First-principles data

| compound | symmetry | functional | result |
|---|---|---|---|
| Rb<sub>2</sub>PO<sub>3</sub>F (rubidium monofluorophosphate) | No. 62 | DFT-r2SCAN | conduction-band density-of-states effective mass 0.49 mₑ; effective density of states at the conduction band edge at room temperature 8.5e+18 cm⁻³; spacing of the two lowest CBs 1.43 eV; hole eff. mass 5.7 mₑ; hole DOS effective mass 6.9 mₑ; valence band effective density of states N<sub>v</sub> at room temperature 4.5e+20 cm⁻³ |
| CaTaSbO<sub>6</sub> | No. 163 | DFT-r2SCAN | conduction-band density-of-states effective mass 1.6 mₑ; effective density of states at the conduction band edge at room temperature 4.9e+19 cm⁻³; spacing of the two lowest CBs 0.00 eV; hole eff. mass 6.9 mₑ; hole DOS effective mass 18 mₑ; valence band effective density of states N<sub>v</sub> at room temperature 1.9e+21 cm⁻³ |
| Tl<sub>2</sub>VF<sub>5</sub> | No. 15 | r²SCAN+U | conduction-band density-of-states effective mass 18 mₑ; effective density of states at the conduction band edge at room temperature 1.8e+21 cm⁻³; ΔE to next CB (same spin) 0.70 eV; hole eff. mass 22 mₑ; hole DOS effective mass 16 mₑ; valence band effective density of states N<sub>v</sub> at room temperature 1.6e+21 cm⁻³ |
| C<sub>32</sub>H<sub>22</sub>As<sub>2</sub>N<sub>4</sub>O<sub>2</sub> | No. 2 | r²SCAN+rVV10 | conduction-band density-of-states effective mass 11 mₑ; effective density of states at the conduction band edge at room temperature 8.7e+20 cm⁻³; spacing of the two lowest CBs 0.12 eV; hole eff. mass 18 mₑ; hole DOS effective mass 11 mₑ; valence band effective density of states N<sub>v</sub> at room temperature 9.7e+20 cm⁻³ |
| KPdHCl<sub>6</sub> | No. 2 | r²SCAN+rVV10 | conduction-band density-of-states effective mass 7.5 mₑ; effective density of states at the conduction band edge at room temperature 5.1e+20 cm⁻³; spacing of the two lowest CBs 0.30 eV; hole eff. mass 4.2 mₑ; hole DOS effective mass 4.9 mₑ; valence band effective density of states N<sub>v</sub> at room temperature 2.7e+20 cm⁻³ |
| Ti<sub>2</sub>Pt<sub>2</sub>GaBi | No. 122 | DFT-r2SCAN | conduction-band density-of-states effective mass 1.5 mₑ; effective density of states at the conduction band edge at room temperature 4.7e+19 cm⁻³; spacing of the two lowest CBs 0.00 eV; hole eff. mass 1.6 mₑ; hole DOS effective mass 4.8 mₑ; valence band effective density of states N<sub>v</sub> at room temperature 2.6e+20 cm⁻³ |
| Hg<sub>11</sub>Ga<sub>4</sub>As<sub>4</sub>Br<sub>16</sub> | No. 12 | r²SCAN+rVV10 | conduction-band density-of-states effective mass 0.27 mₑ; effective density of states at the conduction band edge at room temperature 3.4e+18 cm⁻³; spacing of the two lowest CBs 0.66 eV; hole eff. mass 6.0 mₑ; hole DOS effective mass 5.8 mₑ; valence band effective density of states N<sub>v</sub> at room temperature 3.5e+20 cm⁻³ |
| C<sub>10</sub>H<sub>20</sub>N<sub>2</sub>O<sub>2</sub> | No. 2 | r²SCAN+rVV10 | conduction-band density-of-states effective mass 10 mₑ; effective density of states at the conduction band edge at room temperature 8.4e+20 cm⁻³; spacing of the two lowest CBs 0.05 eV; hole eff. mass 16 mₑ; hole DOS effective mass 13 mₑ; valence band effective density of states N<sub>v</sub> at room temperature 1.1e+21 cm⁻³ |
| Na<sub>4</sub>Pa<sub>3</sub>NbN<sub>8</sub> | No. 166 | DFT-r2SCAN | conduction-band density-of-states effective mass 11 mₑ; effective density of states at the conduction band edge at room temperature 9.6e+20 cm⁻³; spacing of the two lowest CBs 0.01 eV; hole eff. mass 0.83 mₑ; hole DOS effective mass 1.7 mₑ; valence band effective density of states N<sub>v</sub> at room temperature 5.7e+19 cm⁻³ |
| CsTlMoBr<sub>6</sub> | No. 163 | r²SCAN+U+rVV10 | conduction-band density-of-states effective mass 2.9 mₑ; effective density of states at the conduction band edge at room temperature 1.2e+20 cm⁻³; ΔE to next CB (same spin) 0.00 eV; energy offset to the CBM of the other spin channel 2.74 eV; hole eff. mass 12 mₑ; hole DOS effective mass 11 mₑ |
| BiCuW<sub>2</sub>O<sub>8</sub> | No. 2 | DFT-r2SCAN | conduction-band density-of-states effective mass 3.4 mₑ; effective density of states at the conduction band edge at room temperature 1.6e+20 cm⁻³; spacing of the two lowest CBs 0.33 eV; hole eff. mass 4.8 mₑ; hole DOS effective mass 6.3 mₑ; valence band effective density of states N<sub>v</sub> at room temperature 3.9e+20 cm⁻³ |
| AgMnP<sub>2</sub>O<sub>7</sub> | No. 14 | r²SCAN+U | conduction-band density-of-states effective mass 4.1 mₑ; effective density of states at the conduction band edge at room temperature 2.1e+20 cm⁻³; ΔE to next CB (same spin) 0.00 eV; energy offset to the CBM of the other spin channel 2.24 eV; hole eff. mass 4.1 mₑ; hole DOS effective mass 4.2 mₑ |
| Rb<sub>4</sub>YNp<sub>3</sub>S<sub>8</sub> | No. 166 | r²SCAN+rVV10 | conduction-band density-of-states effective mass 0.66 mₑ; effective density of states at the conduction band edge at room temperature 1.4e+19 cm⁻³; ΔE to next CB (same spin) 0.00 eV; energy offset to the CBM of the other spin channel 0.36 eV; hole eff. mass 1.5 mₑ; hole DOS effective mass 2.0 mₑ |
| La<sub>4</sub>FeOS<sub>6</sub> | No. 8 | DFT-r2SCAN | conduction-band density-of-states effective mass 4.7 mₑ; effective density of states at the conduction band edge at room temperature 2.5e+20 cm⁻³; ΔE to next CB (same spin) 0.29 eV; hole eff. mass 15 mₑ; hole DOS effective mass 5.8 mₑ; valence band effective density of states N<sub>v</sub> at room temperature 3.5e+20 cm⁻³ |
| MoO<sub>2</sub> (molybdenum dioxide) | No. 225 | r²SCAN+U | conduction-band density-of-states effective mass 3.5 mₑ; effective density of states at the conduction band edge at room temperature 1.6e+20 cm⁻³; ΔE to next CB (same spin) 1.28 eV; energy offset to the CBM of the other spin channel 0.28 eV; hole eff. mass 1.3 mₑ; hole DOS effective mass 5.4 mₑ |
| BaPbGeS<sub>4</sub> | No. 11 | r²SCAN+rVV10 | conduction-band density-of-states effective mass 0.77 mₑ; effective density of states at the conduction band edge at room temperature 1.7e+19 cm⁻³; spacing of the two lowest CBs 0.24 eV; hole eff. mass 1.7 mₑ; hole DOS effective mass 3.5 mₑ; valence band effective density of states N<sub>v</sub> at room temperature 1.6e+20 cm⁻³ |